DFT (r2SCAN) predicts that the (110) surface of ZrPd2 (space group I4/mmm) has a work function φ of 4.07 eV. DFT (PBE) gives a (10-12)-oriented CsAu5Sn4 surface (space group P-3m1) a work function φ of 3.56 eV. DFT (PBE) predicts that a (111)-oriented ZrCd3 surface (space group Pm-3m) has a work function φ of 3.88 eV. r²SCAN+rVV10 gives a (100)-oriented LaRuGe3 surface (space group I4mm) a work function φ of 4.09 eV. DFT (r2SCAN) gives a (100)-oriented FeB-type titanium monoboride surface a work function φ of 2.80 eV. DFT (r2SCAN) predicts that a (201)-oriented LaPt2Sn2 surface (space group P4/nmm) has a work function φ of 3.80 eV. DFT (PBE) gives a (001)-oriented alpha-molybdenum disilicide surface a work function φ of 4.47 eV. In the lab, MoSi2 (I4/mmm) shows a work function of 4.73 eV. DFT (r2SCAN) gives a (0001)-oriented CsAc2Te3 surface (space group P-3m1) a work function φ of 1.11 eV. DFT (r2SCAN) gives a (201)-oriented Ac2MgNi2 surface (space group P4/mbm) (nonmagnetic calculation) a work function φ of 2.76 eV. r²SCAN+rVV10 predicts that a (001)-oriented BaCaAs surface (space group I4/mmm) has a work function φ of 1.67 eV. DFT (r2SCAN) gives the (114) surface of D023-ZrGa3 (space group I4/mmm) a work function φ of 4.17 eV. DFT (PBE) predicts that a (021)-oriented barium disilicide surface (space group Cmmm) has a work function φ of 3.09 eV.